DFT results

At the r2SCAN+rVV10 level, La4SnBi2 intermetallic in I-42d, tetragonal shows a middle principal plasma frequency normalised by the highest of 1, a solar absorptance αs (flat surface) of 57 %, a T_vis (daylight, 200 nm thick film) of 0.00 %, a negative of the ratio of the real to the imaginary part of the permittivity at 555 nm of 0.00, a R at 555 nm of 38 % and an absolute reflectance anisotropy between polarizations at 555 nm of 3 points.
According to r2SCAN+rVV10, Y3MgAl2 intermetallic in P-3m1, trigonal has a middle principal plasma frequency normalised by the highest of 0.90, a solar absorptance αs (flat surface) of 45 %, a T_vis (daylight, 10 nm thick film) of 18 %, a negative of the ratio of the real to the imaginary part of the permittivity at 633 nm of 0.00, a R at 633 nm of 58 % and an absolute reflectance anisotropy between polarizations at 633 nm of 0 points.